* hydroxylated α-Al2O3(0001), with 15.3 bridging OH per nm², reaction O-H* + Y(MeCp)3 → O-Y(MeCp)2* + MeCpH (first ligand exchange), 1.37 nm² cell: transition-state theory on rev-vdW-DF2//r²SCAN+rVV10 (remark: r2SCAN+rVV10 missed its lab check on barriers) log10(k/s⁻¹) from the adsorbed state at 100 °C -1.4, log10(k/s⁻¹) from the adsorbed state at 200 °C 1.7, log10(k/s⁻¹) from the adsorbed state at 300 °C 3.7, log10(k/s⁻¹) from the adsorbed state at 400 °C 5.1
* polar o-Hf<sub>0.5</sub>Zr<sub>0.5</sub>O<sub>2</sub> with 6.25% of the cations replaced by Ba and 3.12% of the O sites left vacant as compensation, (001) film, 0% biaxial strain, Hf<sub>15</sub>Zr<sub>15</sub>Ba<sub>2</sub>O<sub>62</sub> SQS cell, single domain, axis 1 = long axis, axis 3 ∥ P (fluorite reference): r²SCAN+rVV10 (remark: not checked against measurements) piezoelectric stress constant e33 -1.57 C/m², piezoelectric stress constant e31 -1.53 C/m², piezoelectric stress constant e32 -2.00 C/m², piezoelectric stress constant e15 -0.30 C/m², piezoelectric stress constant e24 0.50 C/m²
* Ga-Zn-O in the amorphous phase (Ga:Zn at. ratio 1:5), O atom (bonded to 4 Zn; 2.69 Å from the defect) at an O vacancy holding one H (charge +1; as H on metal; the missing O was bonded to 5 Zn; nearest metals Zn at 2.1 Å, Zn at 2.1 Å, Zn at 2.4 Å, Zn at 2.4 Å and Zn at 2.8 Å): LAK on r²SCAN geometries (remark: such values missed their lab check; a learned potential made the glass) ¹⁷O quadrupolar coupling constant C_Q -3.00 MHz
* monoclinic zirconia, iridium atom occupying a zirconium lattice site, spin-polarized, total moment 1 μB at charge state 0 and 0 μB at charge state -1: DFT-HSE06 (remark: such energies were too low in their lab check) E<sub>em</sub> for electron capture at q = 0 (vertical, if radiative) 1.87 eV, vertical absorption energy for exciting an electron from the defect at charge -1 to the conduction band 3.51 eV